[harmonic transition-state theory on RPBE//rev-vdW-DF2] Ir(hfac)(CO)₂* → Ir(hfac)(CO)* + CO* on Ir(111) at 5.0 O per nm² precoverage, 1.61 nm² cell, hfac: hexafluoroacetylacetonate (remark: may be too fast, as any rise to the separated fragments isn't counted): log10(k_f/s⁻¹) at 200 °C = 9.2, log10(k_f/s⁻¹) at 300 °C = 9.9, log10(k_f/s⁻¹) at 400 °C = 10.3, log10 of the probability of reaction per impinging gas molecule at 300 °C, provided the layer does not block it = -8.1
[harmonic transition-state theory on RPBE//rev-vdW-DF2] Si₃H₈* → SiH₃SiH₂* + SiH₃* on CoSi₂(111) with Si termination and a PF₃ precoverage of 1.8 per nm², 1.12 nm² cell (remark: the reactant is unbound in this method, so this means little): log10(k_f/s⁻¹) at 200 °C = -0.8, log10(k_f/s⁻¹) at 300 °C = 1.3, log10(k_f/s⁻¹) at 400 °C = 2.7
[harmonic transition-state theory on optB88-vdW//rev-vdW-DF2] reaction Rh(CH₂CHCH₂)(CO)₂* → Rh(CO)₂* + CH₂CHCH₂* on Al/Rh-terminated RhAl(110) precovered with 4.0 C₂H₅ per nm², 1.01 nm² cell (remark: the same calculation in rev-vdW-DF2 missed its lab check on clean surfaces' barriers; the layer rearranges into a higher form than its reference, and a lower one may exist; DFT didn't follow the whole path; may be too fast, as any rise to the separated fragments isn't counted): log10(k_f/s⁻¹) at 200 °C = -0.2, log10(k_f/s⁻¹) at 300 °C = 2.2, log10(k_f/s⁻¹) at 400 °C = 3.9
[harmonic transition-state theory on r²SCAN+rVV10//rev-vdW-DF2] reaction NiCp(NO)* → Ni(cyclo[CCHCHCHCH])(NO)* + H* on Si-terminated NiSi2(111) precovered with 15.6 Si per nm², 1.15 nm² cell (remark: the same calculation in rev-vdW-DF2 missed its lab check on clean surfaces' barriers; the surface itself rearranges; may be too fast, as any rise to the separated fragments isn't counted): log10(k_f/s⁻¹) at 200 °C = -7.0, log10(k_f/s⁻¹) at 300 °C = -3.6, log10(k_f/s⁻¹) at 400 °C = -1.2, log10 of the probability of reaction per surface impingement from the gas at 300 °C = -7.3
[harmonic transition-state theory on RPBE//rev-vdW-DF2] cod release from surface-bound Pt(CH₃)(cod) on Pt(111), with both fragments remaining adsorbed, cod: 1,5-cyclooctadiene: log10(k_f/s⁻¹) at 200 °C = 4.5, log10(k_f/s⁻¹) at 300 °C = 6.1, log10(k_f/s⁻¹) at 400 °C = 7.2, common logarithm of the rate constant of the back reaction in s⁻¹ per site, at 300 °C and unit coverages = 6.8
[harmonic transition-state theory on rev-vdW-DF2] elementary step CH₃CH* → CH₂CH* + H* on the Al/Cu-terminated η2-CuAl(001) surface, with cell axes ordered b < c < a (remark: this method missed its lab check on barriers): log10(k_f/s⁻¹) at 200 °C = 1.9, log10(k_f/s⁻¹) at 300 °C = 3.9, log10(k_f/s⁻¹) at 400 °C = 5.2, common logarithm of the rate constant of the back reaction in s⁻¹ per site, at 300 °C and unit coverages = 6.9
[harmonic transition-state theory on optB88-vdW//rev-vdW-DF2] the reaction Ru(Me-amd)2(CO)2* → Ru(CH3NC(CH3)NCH2)(Me-amd)(CO)2* + H* on Al-terminated RuAl(100) precovered with 14.9 Al per nm², 1.61 nm² cell, Me-amd: N,N'-dimethylacetamidinate (remark: the same calculation in rev-vdW-DF2 missed its lab check on clean surfaces' barriers; the surface itself rearranges; the layer is metastable; may be too fast, as any rise to the separated fragments isn't counted): log10(k_f/s⁻¹) at 200 °C = -1.3, log10(k_f/s⁻¹) at 300 °C = 1.2, log10(k_f/s⁻¹) at 400 °C = 2.9, log10 of the probability of reaction per surface impingement from the gas at 300 °C = -0.3
[harmonic transition-state theory on r²SCAN+rVV10//rev-vdW-DF2] CH₃(a) → CH₂(a) + H(a) on Ti₅Si₃(0001)-Si/Ti (remark: the same calculation in rev-vdW-DF2 missed its lab check on barriers; run without spin, with rev-vdW-DF2's change with spin added; the program warned about an electronic state): log10(k_f/s⁻¹) at 200 °C = 3.1, log10(k_f/s⁻¹) at 300 °C = 4.9, log10(k_f/s⁻¹) at 400 °C = 6.2, common logarithm of the rate constant of the back reaction in s⁻¹ per site, at 300 °C and unit coverages = -2.5
[harmonic transition-state theory on RPBE//rev-vdW-DF2] the reaction CNH* → CN* + H* on Al-terminated NiAl(100): log10(k_f/s⁻¹) at 200 °C = -1.3, log10(k_f/s⁻¹) at 300 °C = 1.4, log10(k_f/s⁻¹) at 400 °C = 3.2, common logarithm of the rate constant of the back reaction in s⁻¹ per site, at 300 °C and unit coverages = 1.0
[harmonic transition-state theory on r²SCAN+rVV10//rev-vdW-DF2] the reaction CH3NCH* → CH3NC* + H* on Si-terminated Mo5Si3(110) (remark: the same calculation in rev-vdW-DF2 missed its lab check on barriers; the barrier may be too low, as DFT didn't follow the whole path; a much lower path may exist): log10(k_f/s⁻¹) at 200 °C = 1.8, log10(k_f/s⁻¹) at 300 °C = 4.1, log10(k_f/s⁻¹) at 400 °C = 5.8, common logarithm of the rate constant of the back reaction in s⁻¹ per site, at 300 °C and unit coverages = 5.1
[harmonic transition-state theory on optB88-vdW//rev-vdW-DF2] CNH₂* → CNH* + H* on D0₂₃-ZrAl₃(110), Al-terminated (remark: the same calculation in rev-vdW-DF2 missed its lab check on barriers): log10(k_f/s⁻¹) at 200 °C = 2.7, log10(k_f/s⁻¹) at 300 °C = 4.5, log10(k_f/s⁻¹) at 400 °C = 5.7, common logarithm of the rate constant of the back reaction in s⁻¹ per site, at 300 °C and unit coverages = 3.8
[harmonic transition-state theory on optB88-vdW//rev-vdW-DF2] the reaction Co(CO)4* → Co(CO)3* + CO* on Al/Co-terminated CoAl(110) precovered with 4.4 H per nm², 0.91 nm² cell (remark: the same calculation in rev-vdW-DF2 missed its lab check on clean surfaces' barriers; it may split as it lands; may be too fast, as any rise to the separated fragments isn't counted): log10(k_f/s⁻¹) at 200 °C = 12.3, log10(k_f/s⁻¹) at 300 °C = 12.4, log10(k_f/s⁻¹) at 400 °C = 12.4
[harmonic transition-state theory on rev-vdW-DF2] reaction Ni(CH2CHCH2)(Cp)* → Ni(CH2CHCH2)* + (Cp)* on Al-terminated Ni2Al3(10-11) (remark: this method missed its lab check on barriers; DFT didn't follow the whole path): log10(k_f/s⁻¹) at 200 °C = 7.5, log10(k_f/s⁻¹) at 300 °C = 8.4, log10(k_f/s⁻¹) at 400 °C = 9.0, common logarithm of the rate constant of the back reaction in s⁻¹ per site, at 300 °C and unit coverages = -16.2, log10 of the probability of reaction per surface impingement from the gas at 300 °C = 0.0
[harmonic transition-state theory on RPBE//rev-vdW-DF2] reaction Hf(N(CH3)2)3(Cp)* → Hf(CH3NCH2)(N(CH3)2)2(Cp)* + H* on Hf/N-terminated HfN(100) (remark: the reactant is unbound in this method, so this means little): log10(k_f/s⁻¹) at 200 °C = 1.8, log10(k_f/s⁻¹) at 300 °C = 3.8, log10(k_f/s⁻¹) at 400 °C = 5.2
[harmonic transition-state theory on rev-vdW-DF2] reaction Al(EtCp)(CH3)* → Al(EtCp)* + CH3* on Al/Ir-terminated IrAl(110) (remark: this method missed its lab check on barriers; an adsorbate's ring lies on the surface, and has nearly left its metal; close to its periodic image, so may depend on the cell's size; a lower path, on which other bonds change too, may exist; a much lower path may exist): log10(k_f/s⁻¹) at 200 °C = -6.7, log10(k_f/s⁻¹) at 300 °C = -3.5, log10(k_f/s⁻¹) at 400 °C = -1.3
[harmonic transition-state theory on optB88-vdW//rev-vdW-DF2] breakup of surface-bound SiBr₂Cl into an adsorbed SiBr₂ fragment and one chlorine adatom on the scandium/silicon-terminated (010) face of ScSi (c the shortest axis, b the longest) (remark: the same calculation in rev-vdW-DF2 missed its lab check on barriers; the barrier may be too low, as DFT didn't follow the whole path): log10(k_f/s⁻¹) at 200 °C = 11.3, log10(k_f/s⁻¹) at 300 °C = 11.5, log10(k_f/s⁻¹) at 400 °C = 11.6, common logarithm of the rate constant of the back reaction in s⁻¹ per site, at 300 °C and unit coverages = 0.1
[harmonic transition-state theory on RPBE//rev-vdW-DF2] SiIOCH(CH₃)₂* → CH₃CH(CH₃)O* + SiI* on the Si/Ti-terminated C54-TiSi₂(131) surface, indexed with a < b < c: log10(k_f/s⁻¹) at 200 °C = 9.5, log10(k_f/s⁻¹) at 300 °C = 10.1, log10(k_f/s⁻¹) at 400 °C = 10.5, common logarithm of the rate constant of the back reaction in s⁻¹ per site, at 300 °C and unit coverages = 5.2
[harmonic transition-state theory on r²SCAN+rVV10//rev-vdW-DF2] Al₃Ta(110) surface reaction TaI₅* → TaI₄* + I* (Al-terminated slab, 17.2 at./nm² of preadsorbed Al), 1.4 nm² cell (remark: the same calculation in rev-vdW-DF2 missed its lab check on clean surfaces' barriers; the surface itself rearranges; may be too fast, as any rise to the separated fragments isn't counted): log10(k_f/s⁻¹) at 200 °C = 12.6, log10(k_f/s⁻¹) at 300 °C = 12.6, log10(k_f/s⁻¹) at 400 °C = 12.5
[harmonic transition-state theory on r²SCAN+rVV10//rev-vdW-DF2] the reaction CH3OH* → CH2OH* + H* on Ru(0001) precovered with 1.3 hfac per nm², 1.59 nm² cell, hfac: hexafluoroacetylacetonate (remark: the same calculation in rev-vdW-DF2 missed its lab check on clean surfaces' barriers): log10(k_f/s⁻¹) at 200 °C = 5.5, log10(k_f/s⁻¹) at 300 °C = 6.6, log10(k_f/s⁻¹) at 400 °C = 7.4, common logarithm of the rate constant of the back reaction in s⁻¹ per site, at 300 °C and unit coverages = 3.8
[harmonic transition-state theory on optB88-vdW//rev-vdW-DF2] splitting of CH₃NCHC(CH₂)O* into CH₃NCH* and CH₂CO* on the (010) face of NiSi terminated by nickel and silicon (b the shortest axis, c the longest) (remark: the same calculation in rev-vdW-DF2 missed its lab check on barriers): log10(k_f/s⁻¹) at 200 °C = 0.5, log10(k_f/s⁻¹) at 300 °C = 2.7, log10(k_f/s⁻¹) at 400 °C = 4.3, common logarithm of the rate constant of the back reaction in s⁻¹ per site, at 300 °C and unit coverages = 1.6
[harmonic transition-state theory on r²SCAN+rVV10//rev-vdW-DF2] decomposition of surface-bound MoO₂Br₂ to surface-bound MoOBr₂ and O on Mo(110) with 10.7 coadsorbed CO per nm², 1.12 nm² cell (remark: the same calculation in rev-vdW-DF2 missed its lab check on clean surfaces' barriers; it may split as it lands; the saddle has no imaginary mode on a rigid slab; may be too fast, as any rise to the separated fragments isn't counted; further bonds break past the saddle): log10(k_f/s⁻¹) at 200 °C = 4.3, log10(k_f/s⁻¹) at 300 °C = 5.6, log10(k_f/s⁻¹) at 400 °C = 6.6
[harmonic transition-state theory on r²SCAN+rVV10//rev-vdW-DF2] Si(CH₃)₃(OC(CH₃)(CHC(CH₃)(O)))* → Si(CH₃)₂(OC(CH₃)(CHC(CH₃)(O)))* + CH₃* on the Co(0001) surface (remark: the same calculation in rev-vdW-DF2 missed its lab check on barriers; DFT didn't follow the whole path): log10(k_f/s⁻¹) at 200 °C = -0.9, log10(k_f/s⁻¹) at 300 °C = 1.3, log10(k_f/s⁻¹) at 400 °C = 2.9, log10 of the probability of reaction per surface impingement from the gas at 300 °C = -0.1
[harmonic transition-state theory on RPBE//rev-vdW-DF2] the reaction Al(N(CH3)2)3* → Al(N(CH3)2)2* + N(CH3)2* on Al-terminated θ-CuAl2(001) precovered with 8.2 Cl per nm², 1.83 nm² cell (remark: the surface itself rearranges; the layer rearranges into a higher form than its reference, and a lower one may exist; getting through the layer probably has a higher barrier; only an estimate, as no saddle converged; may be too fast, as any rise to the separated fragments isn't counted; the reactant is unbound in this method, so this means little): log10(k_f/s⁻¹) at 200 °C = -26.6, log10(k_f/s⁻¹) at 300 °C = -20.5, log10(k_f/s⁻¹) at 400 °C = -16.2
[harmonic transition-state theory on r²SCAN+rVV10//rev-vdW-DF2] MoCl₄* + H* → MoCl₃* + HCl* step on the (110) facet of tetragonal-phase MoSi₂ with Mo/Si termination (remark: the same calculation in rev-vdW-DF2 missed its lab check on barriers; the path's real top is probably higher; only an estimate, as no saddle converged): log10 of the site-normalized forward rate constant in s⁻¹ at unit coverages, 200 °C = -4.8, log10 of the site-normalized forward rate constant in s⁻¹ at unit coverages, 300 °C = -1.4, log10 of the site-normalized forward rate constant in s⁻¹ at unit coverages, 400 °C = 1.0, common logarithm of the rate constant of the back reaction in s⁻¹ per site, at 300 °C and unit coverages = 10.8